DFT results

| formula | space group | functional | theoretical density [g/cc] | mean nearest-neighbor separation [Å] | lattice constant a [Å] | c lattice constant [Å] |
|---|---|---|---|---|---|---|
| PtNiCo₂Ge₂Si₂ | I4mm, No. 107 | DFT (PBEsol) | 9.384 | 2.390 | 4.558 | 19.52 |